DFT results

Formula & Symmetry & Case & Theory & Remark & eQV_zz/h for ⁴³Ca [MHz] \\
\hline
wurtzite AlN & P63mc & Ca on Al's site next to Y on Al's site, charge +1, spin 1, about Cs symmetry, nucleus: Ca with 5 N at 2.19 to 2.69 Å, part of the defect, 2.21 Å from the atom with the most spin & r²SCAN on HSE06 geometries & the sign means little, as η is near 1 & -3.34 \\